Within ωB97M-V/SMD//B3LYP-D4 with 12 explicit outer waters and a learned potential's vibrations, the aqueous conversion of [Ga(C5H7NO4)(H2O)3]⁺ (octahedral, singlet, ligand bound by 1 amine N and 2 carboxyl O) to [Ga(C5H8NO4)(OH)(H2O)3]⁺ (octahedral, singlet, ligand bound by 1 amine N and 1 carboxyl O, protonated at carboxyl O) (balanced by liquid water; ligand, in any protonation state: L-glutamate) (remark: not checked against measurements; unsure by about 10 kJ/mol) is found to have a standard Gibbs energy change at 25 °C of 8.0 kJ/mol.
Within LC-ωPBE-D3(BJ)/SMD//B3LYP-D4 with no outer waters, the aqueous conversion of [Ce(C10H12N2O8)(H2O)2] (distorted dodecahedral, singlet, ligand bound by 2 amine N and 4 carboxyl O) to [Ce(C10H12N2O8)(H2O)] (pentagonal bipyramidal, singlet, ligand bound by 2 amine N and 4 carboxyl O) (balanced by liquid water; ligand, in any protonation state: ethylenediaminetetraacetate) (remark: not checked against measurements) is found to have a standard Gibbs energy change at 25 °C of 8.5 kJ/mol.
the aqueous conversion of [TeF3(OH)] (seesaw, singlet) to [TeF3(OH)(H2O)] (square pyramidal, singlet) (balancing H2O in the liquid state) was studied in PBE0-D3(BJ)/SMD//B3LYP-D4 with no outer waters (remark: not checked against measurements), where its standard Gibbs energy change at 25 °C equals 2.3 kJ/mol.
Within ωB97M-V/SMD//B3LYP-D4 with no outer waters, the aqueous conversion of [La(C10H12N2O8)(H2O)3]⁻ (roughly capped square antiprismatic, singlet, ligand bound by 2 amine N and 4 carboxyl O) to [La(C10H12N2O8)]⁻ (octahedral, singlet, ligand bound by 2 amine N and 4 carboxyl O) (balanced by liquid water; ligand, in any protonation state: ethylenediaminetetraacetate) (remark: not checked against measurements) is found to have a standard Gibbs energy change at 25 °C of -6.9 kJ/mol.
Within ωB97M-V/SMD//B3LYP-D4 with no outer waters, the aqueous conversion of [Mg(C4H5O6)(H2O)5]⁺ (octahedral, singlet, ligand bound by 1 carboxyl O, protonated at alcohol O ×2 and carboxyl O) to [Mg(C4H5O6)(H2O)3]⁺ (octahedral, singlet, ligand bound by 1 alcohol OH and 2 carboxyl O, protonated at alcohol O, carboxyl O and coordinated alcohol O) (balanced by liquid water; ligand, in any protonation state: L-tartrate) (remark: not checked against measurements) is found to have a standard Gibbs energy change at 25 °C of 0.1 kJ/mol.